Computed values

At the PBEsol level, orthorhombic N6Sr3Ti2V in Pmmn, no. 59 shows a B0 of 127 GPa.
According to r2SCAN, SmYMn2AlGe2Si in Amm2 has a ρ of 5.93 g/cm^3, a decomposition energy ΔEd (compound minus competing phases) of 50 meV per atom and a density of states at the Fermi energy of 0.41 per eV per atom.
According to r²SCAN+rVV10, trigonal CHf2O2 in P-3m1, no. 164 has a magnetization M of 0.00 μB/atom.
According to r2SCAN, Co3Ge in Fm-3m (transition: Curie) has an energy of the spin-disordered state relative to the magnetically ordered state of 161 meV per spin, a fraction of the local moment magnitude retained in the spin-disordered state of 91 % and a P(spin-disordered) − P(spin-ordered) of 2.7 GPa.
According to HSE06, tetragonal O8Pr3Ru2 in P4/mmm, no. 123 (remark: 4f levels left out) has a calculated smallest direct band-gap energy Eg,dir of 1.02 eV.
At the r2SCAN level, tetragonal In2Ti5W3 in P4/mmm, no. 123 (remark: the magnetic order is undecided) shows a magnetization M of 0.03 μB/atom.
According to PBEsol+DMFT at 600 K with J = 0.2 eV, hexagonal Ca5Cr3O13 in P6_3/m, no. 176 (j: 0.2, double counting: following, bands: pbesol, kelvin: 600) has a relative DMFT spectral weight of the magnetic ions at the poorer gap edge (taken as 0 for no gap or a gap set by a wide band) of 0.00 %.
At the r2SCAN level, the orthorhombic Ba2N8Si5(001) surface in Pmn2_1, no. 31 (remark: may be polar) shows an E_surf of 2.02 J m⁻².
According to HSE06, tetragonal As2HgSn in I-42d, no. 122 has a calculated bandgap energy of 0.00 eV.
At the r²SCAN+rVV10 level, hexagonal In2Se5Zn2 in P6_3/mmc, no. 194 shows a magnetization M of 0.00 μB/atom.
At the r2SCAN level, Fe7Co8Sn in I4/mmm shows a volume per atom of 11.9 Å³ per atom.
At the r²SCAN+D4 level, BiSb in R-3m shows a shear modulus of 13 GPa and a Young's modulus E of 33 GPa.